Computed values

crystal & system & functional & remark & standard Gibbs free energy change at 25 °C [kJ mol⁻¹] \\
\hline
the aqueous conversion of [Ce(H2PO4)(OH)(H2O)6]²⁺ (dodecahedral, singlet, ligand bound by 1 phosphoryl O, protonated at phosphoryl O ×2) to [Ce(H2PO4)(OH)(H2O)5]²⁺ (square antiprismatic, singlet, ligand bound by 2 phosphoryl O, protonated at phosphoryl O ×2) & balanced by liquid water; ligand, in any protonation state: phosphate & PBE0-D3(BJ)/SMD//B3LYP-D4 with no outer waters & not checked against measurements & 2.6 \\
aqueous conversion of [Co(C2H3O2)2(H2O)4] (octahedral, quartet, ligand bound by 2 carboxyl O) to [Co(C2H3O2)2(H2O)2] (octahedral, quartet, ligand bound by 4 carboxyl O) & balanced by liquid water; ligand, in any protonation state: acetate & ωB97M-V/SMD//B3LYP-D4 with no outer waters & not checked against measurements & -8.0 \\
aqueous conversion of [In(C3H2O4)2(H2O)2]⁻ (octahedral, singlet, ligand bound by 4 carboxyl O) to [In(C3H2O4)(C3H3O4)(OH)(H2O)2]⁻ (octahedral, singlet, ligand bound by 3 carboxyl O, protonated at carboxyl O) & balanced by liquid water; ligand, in any protonation state: malonate & r2SCAN-D4/SMD//B3LYP-D4 with no outer waters & not checked against measurements; a structure keeps a stray imaginary mode & 22.6 \\
the aqueous conversion of [Cu(C2O4)2(H2O)]²⁻ (square pyramidal, doublet, ligand bound by 4 carboxyl O) to [Cu(C2O4)2(H2O)2]²⁻ (octahedral, doublet, ligand bound by 4 carboxyl O) & balanced by liquid water; ligand, in any protonation state: oxalate & r2SCAN-D4/SMD//B3LYP-D4 with no outer waters & not checked against measurements & 30.1 \\
aqueous conversion of [PbCl(OH)(H2O)2] (seesaw, singlet) to [PbCl(OH)] (bent, singlet) & stoichiometry completed with H₂O(l) & PBE0-D3(BJ)/SMD//B3LYP-D4 with no outer waters & not checked against measurements & -2.9 \\
aqueous conversion of [Fe(H3SiO4)2(H2O)4]⁺ (octahedral, sextet, ligand bound by 2 O, protonated at O ×6) to [Fe(H3SiO4)2(H2O)3]⁺ (trigonal bipyramidal, sextet, ligand bound by 2 O, protonated at O ×6) & balanced by liquid water; ligand, in any protonation state: silicate & r2SCAN-D4/SMD//B3LYP-D4 with no outer waters & not checked against measurements & 5.2 \\
aqueous conversion of [Ti(C2O4)(OH)2(H2O)2] (distorted octahedral, singlet, ligand bound by 2 carboxyl O) to [Ti(C2O4)(OH)2(H2O)] (trigonal bipyramidal, singlet, ligand bound by 2 carboxyl O) & balanced by liquid water; ligand, in any protonation state: oxalate & LC-ωPBE-D3(BJ)/SMD//B3LYP-D4 with no outer waters & not checked against measurements & 12.5 \\
the aqueous conversion of [Co(C7H6N2)(H2O)5]²⁺ (octahedral, quartet, ligand bound by 1 ring N, protonated at ring N) to [Co(C7H6N2)(H2O)4]²⁺ (trigonal bipyramidal, quartet, ligand bound by 1 ring N, protonated at ring N) & balanced by liquid water; ligand, in any protonation state: benzimidazole & PBE0-D3(BJ)/SMD//B3LYP-D4 with no outer waters & not checked against measurements & 13.6 \\
the aqueous conversion of [Cu(C3H4N2)(OH)(H2O)3]⁺ (square pyramidal, doublet, ligand bound by 1 ring N, protonated at ring N) to [Cu(C3H4N2)(OH)(H2O)4]⁺ (octahedral, doublet, ligand bound by 1 ring N, protonated at ring N) & balanced by liquid water; ligand, in any protonation state: pyrazole & PBE0-D3(BJ)/SMD//B3LYP-D4 with no outer waters & not checked against measurements & 9.7 \\
aqueous conversion of [Cu(C5H5N)(H2O)2]⁺ (distorted T-shaped, singlet, ligand bound by 1 ring N) to [Cu(C5H5N)(H2O)3]⁺ (tetrahedral, singlet, ligand bound by 1 ring N) & balanced by liquid water; ligand, in any protonation state: pyridine & PBE0-D3(BJ)/SMD//B3LYP-D4 with no outer waters & not checked against measurements & 8.3 \\
aqueous conversion of [Mn(NH3)(OH)(H2O)4]⁺ (octahedral, sextet) to [Mn(NH3)(OH)(H2O)2]⁺ (tetrahedral, sextet) & stoichiometry completed with H₂O(l) & PBE0-D3(BJ)/SMD//B3LYP-D4 with no outer waters & not checked against measurements & 2.8 \\
aqueous conversion of [Ni(NO3)(OH)(H2O)4] (octahedral, triplet, ligand bound by 1 O) to [Ni(NO3)(OH)(H2O)3] (octahedral, triplet, ligand bound by 2 O) & balanced by liquid water; ligand, in any protonation state: nitrate & ωB97M-V/SMD//B3LYP-D4 with 12 explicit outer waters and a learned potential's vibrations & not checked against measurements; unsure by about 10 kJ/mol & 5.0 \\
the aqueous conversion of [BiCl(OH)(H2O)4]⁺ (pentagonal pyramidal, singlet) to [BiCl(OH)(H2O)3]⁺ (square pyramidal, singlet) & balanced by liquid water & ωB97M-V/SMD//B3LYP-D4 with 12 explicit outer waters and a learned potential's vibrations & not checked against measurements; unsure by about 10 kJ/mol & 7.0 \\
aqueous conversion of [Ni(C2H3O2)(OH)(H2O)4] (octahedral, triplet, ligand bound by 1 carboxyl O) to [Ni(C2H3O2)(OH)(H2O)3] (square pyramidal, triplet, ligand bound by 1 carboxyl O) & balanced by liquid water; ligand, in any protonation state: acetate & LC-ωPBE-D3(BJ)/SMD//B3LYP-D4 with no outer waters & not checked against measurements & 4.6 \\
aqueous conversion of [Cd(C2H4O7P2)(H2O)4]²⁻ (distorted octahedral, singlet, ligand bound by 2 phosphoryl O, protonated at alcohol O) to [Cd(C2H5O7P2)(OH)(H2O)2]²⁻ (trigonal bipyramidal, singlet, ligand bound by 2 phosphoryl O, protonated at alcohol O and phosphoryl O) & balanced by liquid water; ligand, in any protonation state: 1-hydroxyethane-1,1-diphosphonate & PBE0-D3(BJ)/SMD//B3LYP-D4 with no outer waters & not checked against measurements & -3.7 \\
aqueous conversion of [Ta(C2O4)(OH)4]⁻ (distorted octahedral, singlet, ligand bound by 2 carboxyl O) to [TaO(C2O4)(OH)2(H2O)]⁻ (octahedral, singlet, ligand bound by 2 carboxyl O) & balanced by liquid water; ligand, in any protonation state: oxalate & ωB97M-V/SMD//B3LYP-D4 with no outer waters & not checked against measurements & 3.6 \\
aqueous conversion of [Zn(C4H4O5)(H2O)5] (octahedral, singlet, ligand bound by 1 carboxyl O, protonated at alcohol O) to [Zn(C4H4O5)(H2O)3] (octahedral, singlet, ligand bound by 1 alcohol OH and 2 carboxyl O, protonated at coordinated alcohol O) & balanced by liquid water; ligand, in any protonation state: L-malate & r2SCAN-D4/SMD//B3LYP-D4 with no outer waters & not checked against measurements & -0.4 \\
aqueous conversion of [Pb(NH3)(H2O)5]²⁺ (distorted pentagonal pyramidal, singlet) to [Pb(NH3)(H2O)3]²⁺ (seesaw, singlet) & stoichiometry completed with H₂O(l) & ωB97M-V/SMD//B3LYP-D4 with no outer waters & not checked against measurements & -8.5 \\
aqueous conversion of [CoF4(OH)(H2O)]²⁻ (octahedral, singlet) to [CoF4(OH)]²⁻ (trigonal bipyramidal, quintet) & stoichiometry completed with H₂O(l) & LC-ωPBE-D3(BJ)/SMD//B3LYP-D4 with no outer waters & not checked against measurements & -39.5 \\
aqueous conversion of [Ni(C2O4)(OH)(H2O)3]⁻ (octahedral, triplet, ligand bound by 2 carboxyl O) to [Ni(C2O4)(OH)(H2O)4]⁻ (octahedral, triplet, ligand bound by 1 carboxyl O) & balanced by liquid water; ligand, in any protonation state: oxalate & r2SCAN-D4/SMD//B3LYP-D4 with no outer waters & not checked against measurements & 33.0 \\
aqueous conversion of [Cu(HS)(H2O)] (linear, singlet) to [Cu(HS)(H2O)2] (T-shaped, singlet) & balanced by liquid water; ligand, in any protonation state: sulfide & LC-ωPBE-D3(BJ)/SMD//B3LYP-D4 with no outer waters & not checked against measurements & 8.3 \\
aqueous conversion of [TaO(H3SiO4)(OH)3(H2O)]⁻ (distorted octahedral, singlet, ligand bound by 1 O, protonated at O ×3) to [TaO(H3SiO4)(OH)3]⁻ (square pyramidal, singlet, ligand bound by 1 O, protonated at O ×3) & balanced by liquid water; ligand, in any protonation state: silicate & LC-ωPBE-D3(BJ)/SMD//B3LYP-D4 with no outer waters & not checked against measurements & 0.5 \\
aqueous conversion of [Zn(C5H7O2)(H2O)4]⁺ (octahedral, singlet, ligand bound by 2 carbonyl O) to [Zn(C5H7O2)(H2O)3]⁺ (trigonal bipyramidal, singlet, ligand bound by 2 carbonyl O) & balanced by liquid water; ligand, in any protonation state: acetylacetonate & PBE0-D3(BJ)/SMD//B3LYP-D4 with no outer waters & not checked against measurements & 1.3 \\
aqueous conversion of [Ta(H3SiO4)2(OH)3(H2O)] (distorted octahedral, singlet, ligand bound by 2 O, protonated at O ×6) to [Ta(H3SiO4)2(OH)3] (trigonal bipyramidal, singlet, ligand bound by 2 O, protonated at O ×6) & balanced by liquid water; ligand, in any protonation state: silicate & PBE0-D3(BJ)/SMD//B3LYP-D4 with no outer waters & not checked against measurements & 17.8 \\
the aqueous conversion of [ZrCl2(OH)3(H2O)]⁻ (octahedral, singlet) to [ZrCl2(OH)3(H2O)2]⁻ (pentagonal bipyramidal, singlet) & balanced by liquid water & PBE0-D3(BJ)/SMD//B3LYP-D4 with no outer waters & not checked against measurements & 35.6 \\
aqueous conversion of [Ta(C3H2O4)(OH)3(H2O)] (distorted octahedral, singlet, ligand bound by 2 carboxyl O) to [Ta(C3H3O4)(OH)4(H2O)] (octahedral, singlet, ligand bound by 1 carboxyl O, protonated at carboxyl O) & balanced by liquid water; ligand, in any protonation state: malonate & PBE0-D3(BJ)/SMD//B3LYP-D4 with no outer waters & not checked against measurements & 11.4 \\
aqueous conversion of [Co(H3SiO4)(H2O)5]²⁺ (octahedral, singlet, ligand bound by 1 O, protonated at O ×3) to [Co(H3SiO4)(H2O)5]²⁺ (octahedral, quintet, ligand bound by 1 O, protonated at O ×3) & ligand, in any protonation state: silicate & PBE0-D3(BJ)/SMD//B3LYP-D4 with no outer waters & not checked against measurements & -29.1 \\
aqueous conversion of [In(C6H4O2)2(H2O)2]⁻ (octahedral, singlet, ligand bound by 4 phenolic O) to [In(C6H4O2)(C6H5O2)(OH)(H2O)2]⁻ (octahedral, singlet, ligand bound by 3 phenolic O, protonated at phenolic O) & balanced by liquid water; ligand, in any protonation state: catecholate & ωB97M-V/SMD//B3LYP-D4 with no outer waters & not checked against measurements & 20.5 \\
the aqueous conversion of [Nb(SO4)(OH)3(H2O)2] (distorted octahedral, singlet, ligand bound by 1 sulfuryl O) to [NbO(SO4)(OH)(H2O)3] (octahedral, singlet, ligand bound by 1 sulfuryl O) & balanced by liquid water; ligand, in any protonation state: sulfate & PBE0-D3(BJ)/SMD//B3LYP-D4 with no outer waters & not checked against measurements & 7.1 \\
aqueous conversion of [Bi(C2H6O7P2)(H2O)6]⁺ (dodecahedral, singlet, ligand bound by 2 phosphoryl O, protonated at alcohol O and phosphoryl O ×2) to [Bi(C2H6O7P2)(H2O)4]⁺ (octahedral, singlet, ligand bound by 2 phosphoryl O, protonated at alcohol O and phosphoryl O ×2) & balanced by liquid water; ligand, in any protonation state: 1-hydroxyethane-1,1-diphosphonate & PBE0-D3(BJ)/SMD//B3LYP-D4 with no outer waters & not checked against measurements & -8.6 \\
the aqueous conversion of [Co(C3H3O4)(H2O)5]⁺ (octahedral, quartet, ligand bound by 1 carboxyl O, protonated at carboxyl O) to [Co(C3H3O4)(H2O)4]⁺ (octahedral, quartet, ligand bound by 2 carboxyl O, protonated at carboxyl O) & balanced by liquid water; ligand, in any protonation state: malonate & r2SCAN-D4/SMD//B3LYP-D4 with no outer waters & not checked against measurements & 7.7 \\
the aqueous conversion of [MoO3(C2H3O2)]⁻ (tetrahedral, singlet, ligand bound by 1 carboxyl O) to [MoO3(C2H3O2)(H2O)]⁻ (octahedral, singlet, ligand bound by 2 carboxyl O) & balanced by liquid water; ligand, in any protonation state: acetate & LC-ωPBE-D3(BJ)/SMD//B3LYP-D4 with no outer waters & not checked against measurements & 13.1 \\